Simulation summary

r2SCAN-D4//ωB97X-D3(BJ) predicts that the gas-phase dissociative ionization e⁻ + SnMe(SiH3) → SnMe + SiH3⁺ + 2 e⁻ (remark: not checked against measurements) has a thermochemical threshold energy at 0 K of 10.39 eV.

DFT-PBEsol gives wurtzite Al0.67Sc0.33N with B on 8.33% of the cation sites ((0001) film at -1% biaxial strain, one quasi-random Al28Sc16B4N48 cell) (remark: not checked against measurements) a lattice constant a of 3.219 Å and a lattice constant c of 4.962 Å.

DFT-PBEsol gives perovskite SrTiO₃:Ga,Ta (1 Ga_Ti + 1 Ta_Ti per 8 f.u.) (lowest arrangement found, stress-free, space group R3, pseudocubic axes a ≤ b ≤ c, single domain at 0 K and fixed strain) (remark: the same calculation in r2SCAN+rVV10 missed its lab check; functionals disagree on whether it's polar; seems to include a switch that may be irreversible; the cell is polar, so this may be a frozen ferroelectric's response; omits the quantum motion that keeps real SrTiO3 non-polar) a permittivity between fields of ±1 MV/cm (along c) of 182, a polarization induced by 1 MV/cm (along c, in the stiffer sense) of 7.93 μC/cm², an energy density stored at 1 MV/cm (along c, in the stiffer sense) of 3.44 J/cm³, a polarization induced by 1 MV/cm (along c, in the softer sense) of 24.19 μC/cm² and an energy density stored at 1 MV/cm (along c, in the softer sense) of 3.52 J/cm³.

DD-RSH-CAM gives Pt on Ga's site in zinc-blende GaAs [F-43m] a zero phonon line (electron capture at charge 0) of 0.83 eV.

r2SCAN+rVV10 gives O3 adsorbed on bare Ir(111) (coverage 0.98 per nm², reacted: split into O2 (on Ir) and O (on Ir), 1 O-O bond opened) (remark: this method missed its lab check; other products may be lower) a reactive adsorption energy from the gas (negative if exothermic) of -5.08 eV.

r2SCAN+rVV10 gives a shorted capacitor of tetragonal (P4mm) BaTiO3 (001) between SrO-ended SrRuO3(001) electrodes (17 cation planes thick, ending in TiO2, cubic perovskite SrRuO3 strained to fit the film, abrupt single-domain model, planes counted from the interface that the polarization points away from) (remark: not checked against measurements) an out-of-plane polar cation-anion offset in cation plane 13 of 0.09 Å, an out-of-plane polar cation-anion offset in cation plane 14 of 0.07 Å, an out-of-plane polar cation-anion offset in cation plane 15 of 0.08 Å, an out-of-plane polar cation-anion offset in cation plane 16 of 0.07 Å and an out-of-plane polar cation-anion offset in cation plane 17 of 0.05 Å.

HSE06 (relaxed in HSE06) gives N_O in amorphous In-Ga-Zn-O (In:Ga:Zn = 10:1:1) (O site, d(In–O) = 2.01, 2.12, 2.14 Å in the defect-free cell, E_F = E_CBM, chemical potentials from ½N₂ and ½O₂) (remark: a learned potential made the glass; not checked against measurements, and a related check on crystals missed; one site in one model) a formation energy (charge +1) of 5.25 eV, a formation energy (charge 0) of 4.72 eV and a formation energy (charge -1) of 4.36 eV.

ωB97M-V//ωB97X-D3(BJ) gives the gas-phase dissociative electron attachment e⁻ + SnMeEt → SnEt⁻ + CH3 (remark: not checked against measurements) a thermochemical threshold energy at 0 K of 1.51 eV.